First-principles data

Q: What does PBE give for ordered SrHf$_{0.5}$Zr$_{0.5}$O$_3$ in Fm$\bar{3}$m?
A: The lowest optical phonon at the zone centre (negative if imaginary) is -153.9 cm⁻¹.

Task: estimate the LDA result for WS$_2$ in P6$_3$/mmc (+2% biaxial strain in the (0001) plane).
Answer: lowest optical phonon at the zone centre (negative if imaginary) 30.39 cm⁻¹

Task: estimate the r2SCAN result for hcp Mg in P63/mmc (+2% biaxial strain in the (0001) plane).
Answer: lowest optical phonon at the zone centre (negative if imaginary) 139.2 cm⁻¹

Task: estimate the LDA result for Li$_2$HfO$_3$ in C2/m (+3% biaxial strain in the (001) plane, other dimensions held).
Answer: lowest optical phonon at the zone centre (negative if imaginary) 172.0 cm⁻¹, mean electronic relative permittivity 3.773 and long-wavelength refractive index (mean over directions) 1.942

Q: What does MACE-MPA-0+D3(BJ) (machine-learned potential) give for GeHf$_2$O$_6$ in C222?
A: The lowest optical phonon at the zone centre (negative if imaginary) is -78.16 cm⁻¹.

Q: What does PBEsol give for a 2D form of CuTe (+1.5% biaxial strain in its plane)?
A: The lowest optical phonon at the zone centre (negative if imaginary) is 71.33 cm⁻¹.

Task: estimate the PBEsol result for Ga$_2$AlP$_3$ in I$\bar{4}$m2 (-1.5% biaxial strain in the (001) plane).
Answer: lowest optical phonon at the zone centre (negative if imaginary) 90.44 cm⁻¹

Q: What does LDA give for a 2D form of ZrNBr (-1% biaxial strain in its plane)?
A: The lowest optical phonon at the zone centre (negative if imaginary) is 39.45 cm⁻¹.

Task: estimate the SevenNet-l3i5 (machine-learned potential) result for GaTaC$_2$ in P6$_3$mc.
Answer: lowest optical phonon at the zone centre (negative if imaginary) 69.81 cm⁻¹

Q: What does rigid-ion Morse (force field) give for ordered Mg$_{0.5}$Zn$_{0.5}$GeO$_3$ in R3?
A: The lowest optical phonon at the zone centre (negative if imaginary) is 168.8 cm⁻¹.

Q: What does GFN1-xTB (tight binding) give for zinc blende AlP in F$\bar{4}$3m (+0.8% biaxial strain in the (001) plane)?
A: The lowest optical phonon at the zone centre (negative if imaginary) is 363.2 cm⁻¹.

Experiment gives HfO2 (phase not stated) an electronic permittivity of 4 (from refractive index squared) and a refractive index of 1.95 (infrared).
Task: estimate the r2SCAN result for HfO$_2$ in Pbca.
Answer: lowest optical phonon at the zone centre (negative if imaginary) 79.18 cm⁻¹, mean electronic relative permittivity 4.558 and long-wavelength refractive index (mean over directions) 2.135

Q: What does PBE give for ordered Na$_{1.5}$Li$_{1.5}$As in P3m1?
A: The lowest optical phonon at the zone centre (negative if imaginary) is 50.91 cm⁻¹.

Task: estimate the PBE+D3(BJ) result for LiInO$_2$ in P4/nmm (-0.75% biaxial strain in the (001) plane).
Answer: lowest optical phonon at the zone centre (negative if imaginary) 60.36 cm⁻¹

Task: estimate the PET-OMat-S (machine-learned potential) result for La$_3$AlB in Pm$\bar{3}$m.
Answer: lowest optical phonon at the zone centre (negative if imaginary) -46.52 cm⁻¹

Q: What does PET-OMat-S (machine-learned potential) give for Hg$_2$Mg$_5$S$_6$Te in R3m?
A: The lowest optical phonon at the zone centre (negative if imaginary) is 22.22 cm⁻¹.